Calculated properties

[r²SCAN+rVV10] Ba6AsPo2I3 (C2/m): electronic DOS at the Fermi energy = 0.40 per eV per atom
[r²SCAN] Ni2 P4 Sr1 (I4/mmm): electronic DOS at the Fermi energy = 0.30 per eV per atom
[r²SCAN] Ag6 Sn1 Zn1 (P-1): electronic DOS at the Fermi energy = 0.25 per eV per atom
[r²SCAN] Al2 In1 Mg8 (Imm2): electronic DOS at the Fermi energy = 0.36 per eV per atom
[r²SCAN] Cu1 Pd1 Ti1 (I4mm): electronic DOS at the Fermi energy = 0.52 per eV per atom
[r²SCAN] MgCo6SbAs3 (P-6m2): electronic DOS at the Fermi energy = 0.39 per eV per atom
[r²SCAN] Cu2 Mn3 Pd7 (Fmmm): electronic DOS at the Fermi energy = 0.35 per eV per atom
[r²SCAN] Ba2SrAl2Sn2 (Immm): electronic DOS at the Fermi energy = 0.31 per eV per atom